Calculated properties

When FeNiGe (space group Cmcm) is calculated with r²SCAN, the density is 8.55 g/cm³, the energy above competing phases is 52 meV/atom, the cohesive energy is 4.53 eV/atom and the states at Fermi level is 0.47 per eV per atom.

We ran r2SCAN+rVV10 on MgSc2HfSe6 (space group C2/m) (no spin) and found that its density is 5.33 g/cm³ and its cohesive energy is 5.04 eV/atom.

We ran r²SCAN on Sr₂MnOS₃ (space group P1) and found that its density is 3.69 g/cm³, its energy above competing phases is 90 meV/atom and its cohesive energy is 4.63 eV/atom.

We ran r2SCAN+U on Cu₂ZnMn(AsO₄)₂ (space group P1) and found that its density is 4.54 g/cm³ and its energy above competing phases is 75 meV/atom.

We ran r²SCAN on Mn3Be (space group I4/mmm) and found that its density is 6.01 g/cm³, its energy above competing phases is 99 meV/atom, its cohesive energy is 3.36 eV/atom and its states at Fermi level is 0.71 per eV per atom.

When RhSbTeO₆ (space group P2₁) is calculated with r2SCAN+rVV10, the density is 6.90 g/cm³, the energy above competing phases is 35 meV/atom and the cohesive energy is 4.38 eV/atom.

Measurements on FeGaO3 (orthorhombic, Pna21) find a density of 5.53 g/cm³ (single crystal, X-ray density, Ga(2-x)Fe(x)O3 with x near 1, X-ray diffraction). When LiNbO3-type FeGaO3 (space group R3c) is calculated with r2SCAN+U, the density is 5.81 g/cm³.

We ran r2SCAN+U on Ca5MgFe4(CO2)2(CO3)12 (space group P-1) and found that its density is 2.79 g/cm³ and its energy above competing phases is 13 meV/atom.

We ran r²SCAN on ScAlTiO5 (space group Pnma) and found that its density is 3.63 g/cm³ and its cohesive energy is 6.77 eV/atom.

When V₂OF₂ (space group P-3m1) is calculated with r2SCAN+rVV10, the density is 4.73 g/cm³, the energy above competing phases is 74 meV/atom and the cohesive energy is 5.58 eV/atom.

We ran r²SCAN on LaTiAg6 (space group R3m) and found that its density is 8.58 g/cm³, its energy above competing phases is 138 meV/atom, its cohesive energy is 3.25 eV/atom and its states at Fermi level is 0.47 per eV per atom.

When GeIrO₃ (space group P-1) is calculated with r²SCAN, the density is 10.09 g/cm³, the energy above competing phases is 129 meV/atom, the cohesive energy is 5.15 eV/atom and the states at Fermi level is 0.25 per eV per atom.

Experiment gives ZrO2 (monoclinic, P21/c) a density of 5.65 g/cm³. Experiment gives ZrO2 (phase not stated) a cohesive energy of 7.573 eV per atom (heats of formation). We ran r²SCAN on zirconium dioxide (ZrO₂) (space group C2/m) and found that its density is 4.30 g/cm³, its energy above competing phases is 162 meV/atom and its cohesive energy is 7.37 eV/atom.

When Ga2TeSe2 (space group Cc) is calculated with r2SCAN+rVV10, the density is 5.29 g/cm³, the energy above competing phases is 31 meV/atom and the cohesive energy is 3.35 eV/atom.

When Li4Ba4ScB30 (space group P4/m) is calculated with r²SCAN, the density is 3.95 g/cm³, the energy above competing phases is 111 meV/atom, the cohesive energy is 5.61 eV/atom and the states at Fermi level is 0.08 per eV per atom.

In experiments on SrBr2 (P4/n), the density is 4.2 g/cm³ (297 K) and the cohesive energy is 271.8 kcal/mol (298 K). We ran r²SCAN on strontium bromide (SrBr₂) (space group P4₂/mnm) and found that its density is 3.48 g/cm³, its energy above competing phases is 29 meV/atom and its cohesive energy is 3.88 eV/atom.

When AlSbSiO6 (space group P321) is calculated with r2SCAN+rVV10, the density is 5.56 g/cm³, the energy above competing phases is 84 meV/atom and the cohesive energy is 5.69 eV/atom.

When Sr₄MnO₆ (space group R-3c) is calculated with r2SCAN+U, the density is 5.24 g/cm³.

We ran r2SCAN+rVV10 on Au₂IrWSe₆ (space group P6₃/mcm) and found that its density is 8.99 g/cm³, its energy above competing phases is 339 meV/atom, its cohesive energy is 4.00 eV/atom and its states at Fermi level is 0.46 per eV per atom.

We ran r2SCAN+rVV10 on Tl₂MoSe₄ (space group C2) and found that its density is 7.11 g/cm³, its energy above competing phases is 49 meV/atom and its cohesive energy is 3.56 eV/atom.

We ran r2SCAN+U on La₅Ti₄OsO₁₈ (space group R3) and found that its density is 6.44 g/cm³.

When La2Ni2Se5 (space group Pnma) is calculated with r2SCAN+rVV10, the density is 6.58 g/cm³, the energy above competing phases is 66 meV/atom and the cohesive energy is 4.94 eV/atom.

We ran r2SCAN+rVV10 on MgIrAs₂Se₆ (space group P2₁) and found that its density is 6.03 g/cm³, its energy above competing phases is 80 meV/atom and its cohesive energy is 3.62 eV/atom.

When TiFeRu₂ (space group Fm-3m) is calculated with r²SCAN, the density is 9.21 g/cm³, the energy above competing phases is 43 meV/atom, the cohesive energy is 5.86 eV/atom and the states at Fermi level is 0.80 per eV per atom.